Computed values

Compound, Space group, System, Method, Remark, Result
tetragonal NbSiO4, I41/amd, -, Boltzmann equation in r2SCAN, -, r2SCAN BTE coherent share of κ_lat at 300 K 2.05 %; mean relative phonon linewidth at 300 K (r2SCAN) 1.1 %
monoclinic LuMoO4, C2/c, -, r2SCAN+rVV10, -, total magnetic moment per atom 0.00 μ_B/atom
Ba4Ag3In, Pmm2, -, "phonons alone in r2SCAN, at 300 K", -, "conduction-electron mean free path at 300 K calculated with r2SCAN plus any correction for spin-orbit interaction 4.9 nm; r2SCAN electron-phonon resistivity at 300 K, SOC-corrected where applicable 70.61 micro-ohm cm"
orthorhombic LiMg2GaSe4, Pmn21, temperature: 300, r2SCAN+rVV10, -, "κ_ph ∥ c (300 K, BTE, r2SCAN) 8.06 W/m·K"
tetragonal Y5Sb4S, I4/m, -, r2SCAN+rVV10, -, mass density 5.74 g/cm3; decomposition energy (negative if stable) 23 meV/atom; cohesive energy of the solid 5.16 eV atom⁻¹; total density of states (TDOS) at E_F 0.21 per eV per atom
defect chalcopyrite HgGa2Te4, I-4, -, r2SCAN+rVV10, -, "largest eigenvalue of κ_lat (r2SCAN, phonon BTE, T = 300 K) 1.94 W/m·K"
zinc-blende CdS, -, -, r2SCAN, -, "maximum thickness-extensional electromechanical coupling k_t² 1.5 %; piezoelectric charge coefficient d_33 along the direction of its maximum 6.6 pC/N; highest longitudinal piezoelectric stress constant 0.34 C/m²; max. clamped-film piezoelectric constant e31,f 0.33 C/m²; highest longitudinal piezoelectric g constant 78.8 mV m/N; max. harvester FoM e31,f²/ε 1.3 GPa"
cubic UCo, I213, -, r2SCAN, -, calculated bandgap energy 0.00 eV
tetragonal MgRuSn4, I4/mcm, -, PBEsol, -, calculated bandgap energy 0.00 eV
orthorhombic AgCd2AlO4, Pmn21, -, B3LYP, -, calculated bandgap energy 2.07 eV
tetragonal Sc4O5(100), I4/m, -, r2SCAN, -, γ_surf 1.35 J/m2
LaAu2Zn3, P6/mmm, -, r2SCAN, -, mass density 10.53 g/cm3; decomposition energy (negative if stable) 5 meV/atom; cohesive energy of the solid 3.07 eV atom⁻¹; total density of states (TDOS) at E_F 0.52 per eV per atom
half-Heusler TiNiSn, F-43m, -, r2SCAN+rVV10, -, "largest eigenvalue of κ_lat (r2SCAN, phonon BTE, T = 300 K) 18.60 W/m·K"
orthorhombic SmCuIn2, Cmcm, -, r2SCAN, -, mass density 8.38 g/cm3; decomposition energy (negative if stable) 31 meV/atom; total density of states (TDOS) at E_F 0.41 per eV per atom
trigonal Li7In2(10-11), P-3m1, -, r2SCAN, -, γ_surf 0.62 J/m2
tetragonal ZrOTe, P4/nmm, -, Boltzmann equation in the hybrid HSE06+D3, relaxed again to a c axis 8% shorter than its try's, "highest-to-lowest directional ratio of lattice thermal conductivity κ_l at 300 K obtained by solving the BTE with HSE06 5.55; proportion of lattice thermal conductivity due to interband phonon tunnelling at 300 K (Boltzmann transport, HSE06) 0.93 %; HSE06 mean relative line width of the phonon modes at 300 K from the Peierls-Boltzmann equation 1.26 %; smallest principal value of the lattice thermal conductivity tensor at 300 K (HSE06) 2.81 W/m·K; average lattice thermal conductivity at 300 K from the Boltzmann transport equation (HSE06) 11.32 W/m·K"